{"formula": "Y₂ThRu₆", "sg": "C2/m", "xc": "r2SCAN meta-GGA", "atomic volume [A^3/atom]": 18}
{"formula": "alpha-strontium metatantalate", "case": "(001) surface plane", "xc": "r2SCAN meta-GGA", "remark": "perhaps lowered by a distortion", "surface energy per unit area [J/m2]": 1.0}